DFT results

F interstitial near the amorphous HfO2/amorphous In3GaZn2O8 interface (0.6 Å into the amorphous HfO2 from interface 2, bonded to 1 Hf at charge +1, bonded to 2 Hf at charge -1) was studied in HSE06 (remark: one site in one model; includes a wider rearrangement of the stack; involves a charge at which the stack's own anions bond to each other; not converged with the cell's size; this method missed its lab check), where its effective correlation energy U for defect charge q = 0 equals -0.56 eV.
Within HISS, interstitial O in amorphous In-Ga oxide (In:Ga = 3:1) (at a site where it rests at charge 0 as a peroxide ion, with O bonded to Ga at 2.07 Å, In at 2.25 Å, In at 2.61 Å, and O bonded to In at 2.05 Å, In at 2.19 Å) (remark: a learned potential made the glass; not checked against measurements, and a related check on crystals missed; a single hole may be bound too weakly; one site in one model; includes a lasting rearrangement of the glass; a lower form of another sort isn't counted) is found to have an effective correlation energy U of 0.03 eV.
Within HSE06, a P vacancy near the interface of HfO2 on In-terminated InP(001) (2.0 Å into the InP from interface 2, the lower cation-terminated (001) face of InP against HfO2, at a site bonded to 4 In) (remark: one site in one model; includes a wider rearrangement of the stack; this method missed its lab check) is found to have an effective correlation energy U for defect charge q = +1 of 0.90 eV, an effective correlation energy U for defect charge q = 0 of 0.03 eV and an effective correlation energy U for defect charge q = -1 of 0.63 eV.
C on Si's site near the interface of nitrided SiO2 on the polar faces of 4H-SiC (3.9 Å into the 4H-SiC from interface 2, the C face, (000-1), of 4H-SiC against nitrided SiO2, at a site bonded to 4 C) was studied in TASK (remark: one site in one model; the same calculation in HSE06 missed its lab check), where its effective correlation energy U for defect charge q = 0 equals 3.73 eV and its effective correlation energy U for defect charge q = -1 equals -0.57 eV.